We ran RPBE//rev-vdW-DF2 on Al(CH3CH(CH2)CH3)2* + RuCl4* → Al(CH3CH(CH2)CH3)2Cl* + RuCl3* on the Al-terminated RuAl(100) surface (remark: the barrier may be too low, as DFT didn't follow the whole path) and found that its activation barrier from the separately adsorbed reactants is 0.55 eV.